Computed values

HSE predicts that trigonal Mn<sub>2</sub>O<sub>6</sub>Zr (space group P-31m) (remark: not the ground state) has a largest spin moment on one atom of 2.709 μB.
r²SCAN gives perovskite gadolinium scandate a largest spin moment on one atom of 6.917 μB.
In the lab, unstrained AlF5Mn (phase not stated) shows an ordered moment of 4.05 μB (for Mn, 1.2 K). LDA predicts that orthorhombic AlF<sub>5</sub>Mn (space group Immm) ((100)-plane biaxial strain: +2.4%) has a largest spin moment on one atom of 4.570 μB.
r2SCAN+rVV10 gives monoclinic I<sub>6</sub>Pb<sub>2</sub>V (space group C2/m) a largest spin moment on one atom of 2.810 μB.